* silicon (100)-(2×1) with a single fluorine on each dimer atom, etch step (*Si)2(*SiF)Si• + C2F6(g) → (*Si)2(*SiF)SiF + CF3(CF2)(g) (the dangling bond taking F from C2F6), 1.18 nm² surface cell: transition-state theory on HSE06-D3(BJ)//r2SCAN+rVV10 with a ωB97M-V cluster correction (remark: r2SCAN+rVV10 missed its lab check on barriers; semilocal DFT tends to lower or remove radicals' barriers) base-10 logarithm of the forward rate per unoccupied site in s⁻¹, from the gas at 1 Torr, 25 °C -18.4, base-10 logarithm of the forward rate per unoccupied site in s⁻¹, from the gas at 1 Torr, 250 °C -9.6, base-10 logarithm of the forward rate per unoccupied site in s⁻¹, from the gas at 1 Torr, 600 °C -4.6, log10 of the kinetic constant in s⁻¹ for the adsorbed molecule passing over the barrier at 25 °C -9.9, log10 of the kinetic constant in s⁻¹ for the adsorbed molecule passing over the barrier at 250 °C 0.0
* amorphous SiO2 with 4.1 OH per nm², etch step (*O)2SiF2 + H2O(g) → (*O)SiF2(OH) + *OH (H2O breaking the Si-O back bond; once the site has reacted with 1 HF), at a site where one Si atom starts bonded to F at 1.57, F at 1.58, O at 1.59, O at 1.61 Å, 1.45 nm² cell: transition-state theory on ωB97M-V//r2SCAN+rVV10 (remark: r2SCAN+rVV10 missed its lab check on barriers; one patch of a glass that a learned potential made; one site of one small amorphous model; the surface is metastable, as it has a lower form) base-10 logarithm of the forward rate per unoccupied site in s⁻¹, from the gas at 1 Torr, 25 °C -8.6, base-10 logarithm of the forward rate per unoccupied site in s⁻¹, from the gas at 1 Torr, 250 °C -4.2, base-10 logarithm of the forward rate per unoccupied site in s⁻¹, from the gas at 1 Torr, 600 °C -1.7, log10 of the kinetic constant in s⁻¹ for the adsorbed molecule passing over the barrier at 25 °C -8.3, log10 of the kinetic constant in s⁻¹ for the adsorbed molecule passing over the barrier at 250 °C 0.4, log10 of the kinetic constant in s⁻¹ for the adsorbed molecule passing over the barrier at 600 °C 5.0